Calculated properties

1. Cu in Fm-3m, F-N pair (F on Cu's site and interstitial N), 108-site supercell: RPBE on rescaled r²SCAN geometries (remark: not checked against measurements) binding energy of the lowest-energy configuration found (positive = attractive) 0.257 eV
2. zinc-blende gallium arsenide, N$_\text{i}$ defect, charge 0, spin 1/2, about C2v symmetry, nucleus: As with 4 Ga at 2.43 to 2.46 Å, 3.67 Å from the atom with the most spin, mean of 4 alike: PBEsol on HSE06 geometries eQV_zz/h at the ⁷⁵As nucleus 13.5 MHz, spin-up minus spin-down electron count in the atom's Voronoi cell 0.025 electrons